Calculations on a Se-for-Br substitution in NaIBr2 (P63/mmc) (on 1 of 16 sublattice sites) with PBEsol yield a substitution energy of 1.65 eV. With r²SCAN, we obtain for Zr4Pt4SnGeSi2 (Pm) an average volume per atom of 19.8 Å3/atom. With r²SCAN, we obtain for Au substituting for Ti in TiS2 (I41/amd) (1 in 8) (remark: doubtful: it includes the strain energy of another functional's geometry) a substitution energy of 5.83 eV. With PBEsol, we obtain for BaCu4P2 (P2/m) an average volume per atom of 16.7 Å3/atom. With AM05, we obtain for Pb5S4Se (I4/m) a CBM effective mass of 0.14 m_e. Calculations on a Sb-for-Ta substitution (site 1 of 2) in Ta3PbS6 (P63/mcm) (on 1 of 12 sublattice sites) with HSE06 yield a near-Fermi-level density of states (DOS, window half-width ≈ 0.4 eV) of 0.239 states/eV per atom. Calculations on KLaTa2O6 (Fm-3m) with mBEEF yield a near-Fermi-level density of states (DOS, window half-width ≈ 0.4 eV) of 0.290 states/eV per atom. With r²SCAN, we obtain for a Zn-for-Mg substitution (site 1 of 2) in Mg3Sc9O2 (P-3m1) (on 1 of 6 sublattice sites) a near-Fermi-level density of states (DOS, window half-width ≈ 0.4 eV) of 0.856 states/eV per atom. With DD-r²SCANH, we obtain for a Co-for-Zn substitution in Sr2ZnTe2F2 (P-4m2) (on 1 of 4 sublattice sites) a computed maximum gap around the Fermi energy of 2.590 eV, a computed HOMO-LUMO energy gap ΔEHL of 2.590 eV, a net spin magnetic moment per cell of 3 Bohr magnetons and a maximum atom-resolved spin moment of 2.553 Bohr magnetons. With vdW-DF-cx, we obtain for CsAg3F6 (P1) a computed maximum gap around the Fermi energy of 1.572 eV and a computed HOMO-LUMO energy gap ΔEHL of 0.000 eV. Calculations on the (001) surface of BaIrAs2 (Cmcm) (4.5 Å film) with HSEsol yield a near-Fermi-level density of states (DOS, window half-width ≈ 0.2 eV) of 0.389 states/eV per atom. With HSE06, we obtain for Pb6SnPTe6 (P1) (closely spaced impurity pair) a computed maximum gap around the Fermi energy of 0.730 eV and a computed HOMO-LUMO energy gap ΔEHL of 0.730 eV. Calculations on the (100) surface of YB (Cmcm) (3.5 Å film) with HSE06 yield a computed energy band gap of 0.00 eV. With r²SCAN, we obtain for ordered Cs1.5KLi0.5Bi (R-3m) a second-order elastic constant C44 of 3.87 GPa, a νH of 0.263, a longitudinal wave speed cL in a polycrystal of 2.175 km s⁻¹, a vt (polycrystal) of 1.233 km s⁻¹ and a Debye characteristic temperature from elastic data of 115.5 K. With HSE06, we obtain for PdIn (001) (P213) (5.2 Å thick film) (remark: doubtful) a near-Fermi-level density of states (DOS, window half-width ≈ 0.2 eV) of 0.441 states/eV per atom. With r²SCAN, we obtain for a K-for-Na substitution in ordered CsNa0.5Li1.5As (Pm) (on 1 of 4 sublattice sites) a substitution energy of 0.42 eV. With PBEsol, we obtain for a (100) film of ZrCoPt2 (about 8 Å thick ({110} on the underlying tetragonal axes), with Ir for the outermost Co) a mean nearest-neighbour (NN) spacing of 2.660 Å, a thickness t measured between outermost atomic centres of 5.937 Å and a substituent–host NN distance in the slab of 2.724 Å. With HSE06, we obtain for neutral S on the Sn site in SrSnS2F (P4/nmm) (40 atoms per supercell) a near-Fermi-level density of states (DOS, window half-width ≈ 0.4 eV) of 0.175 states/eV per atom. Calculations on NbAu2 (10-10) (P6/mmm) (4.0 Å thick film) with r²SCAN yield a mean nearest-neighbour (NN) spacing of 2.743 Å, a film thickness (nucleus to nucleus) of 2.796 Å and a shortest interatomic contact of 2.743 Å. With HSE06, we obtain for BaNiO3 (11-20) (P63mc) (5.6 Å thick film) an electron affinity (EA) of 3.05 eV. Calculations on HfPdGa2 (100) (Pnma) (13.0 Å thick film) with PBEsol yield a surface energy γ of 1.98 J m-2. Calculations on Sb substituting for Mn in ScMnF5 (C2/c) (1 in 4) with PBEsol+DMFT yield a largest persistent d-electron local moment in the paramagnet of 4.922 Bohr magnetons and a maximum equal-time d-shell moment of 4.930 Bohr magnetons. With r²SCAN, we obtain for a Fe-for-Mo substitution (site 2 of 4) in ordered W0.375Mo0.625 (P4mm) (on 1 of 20 sublattice sites) a substitution energy of 0.73 eV. Calculations on BaSn2O3 (C2/c) with PBEsol yield a vt (polycrystal) of 1.778 km s⁻¹ and a Debye characteristic temperature from elastic data of 217.2 K. Calculations on Fe2Ni7 (0001) (P-31m) (12.0 Å thick film) with r²SCAN+rVV10 yield a near-Fermi-level density of states (DOS, window half-width ≈ 0.2 eV) of 0.845 states/eV per atom, a spin polarisation in the vicinity of the Fermi level of -67.02 % and a maximum atom-resolved spin moment of 3.028 Bohr magnetons. Calculations on the (110) surface of Mg4ZnIn5 (P4/mmm) (8.9 Å film) with HSE06 yield an electron work function of 4.01 eV. With r²SCAN, we obtain for neutral interstitial N in VNi2Ga (P63/mmc) (32-atom cell, chemical potentials of the pure elements) a formation energy of -0.48 eV. With HSE06, we obtain for neutral Rh on the La site in La2Rh3Au (R-3m) (24-atom cell, chemical potentials of the pure elements) (remark: doubtful: it includes the strain energy of another functional's geometry) a formation energy of 1.92 eV. With r²SCAN, we obtain for Nb2NiAs (P21/m) a shortest interatomic contact of 2.302 Å. Calculations on MgIrCoAl (F-43m) with r²SCAN+rVV10 yield a near-Fermi-level density of states (DOS, window half-width ≈ 0.4 eV) of 0.486 states/eV per atom. Calculations on RbClF (100) (I4/mmm) (7.9 Å thick film) with vdW-DF-cx yield a computed energy band gap of 1.61 eV. Calculations on Ti6W3CoNi2 (Cmmm) with LDA (remark: doubtful: it includes the strain energy of another functional's geometry) yield a ΔE_mix vs. P4/mmm Ti2WCo and P4/mmm Ti2WNi of -4.037 meV atom⁻¹.